Computed values

Within DFT-LDA, WMo in Fd-3m is found to have a Poisson's ratio νH in the Hill approximation of 0.305, a longitudinal sound speed in the polycrystalline material of 5.793 km s⁻¹, a S-wave velocity of the polycrystalline material of 3.067 km s⁻¹ and a Debye temperature derived from elastic moduli of 411.4 K. Ni3CuO in Pm-3m was studied in r²SCAN, where its Poisson's ratio νH in the Hill approximation equals 0.389, its longitudinal sound speed in the polycrystalline material equals 5.645 km s⁻¹, its S-wave velocity of the polycrystalline material equals 2.408 km s⁻¹ and its Debye temperature derived from elastic moduli equals 370.3 K.